Calculations on tetragonal Ba<sub>2</sub>HfO<sub>4</sub> in I4/mmm, No. 139 with HSE06 (on a learned potential's structures, which DFT didn't relax again where its forces were small, with any size correction from that potential's own relaxations, and in HSE06's lattice) (remark: here with no correction for the supercell's size) yield a V_O hopping barrier E<sub>mig</sub> for the easiest percolating pathway at the HSE06 level of 0.81 eV.

With DFT-r2SCAN, we obtain for rhombohedral ScAlCO in R-3m, No. 166 (remark: no self-trapped carrier was found) a hole self-trapping energy of 0.00 eV.

With DFT-r2SCAN, we obtain for the monoclinic Cu<sub>2</sub>CdSnTe<sub>2</sub>S<sub>2</sub>(100) surface in C2, No. 5 a surface energy γ of 0.26 J/m^2.

With r2SCAN+U with independent particles and HSE06's gap, at long wavelengths, we obtain for monoclinic Gd<sub>2</sub>MoO<sub>6</sub> (gap: HSE06, wavelength: 589, thickness: 500) a static refractive index in the independent-particle approximation of 2.16 and a static birefringence Δn (IPA) of 0.092.

With DFT-HSE06, we obtain for monoclinic RuAsTe in P2<sub>1</sub>/c, No. 14 a calculated VBM–CBM gap of 1.64 eV.

Calculations on cubic LiMg<sub>2</sub>Ga in Fm-3m, No. 225 with DFT-r2SCAN yield a magnetic moment per atom of 0.00 μB/atom.

With r2SCAN+rVV10, we obtain for tetragonal Li<sub>2</sub>NiOF<sub>2</sub> in P4/nmm, No. 129 a G-modulus of 73 GPa and an elastic modulus (E) of 181 GPa.

With DFT-HSE06, we obtain for rhombohedral MnN in R3m, No. 160 a magnetic moment per atom of 0.00 μB/atom.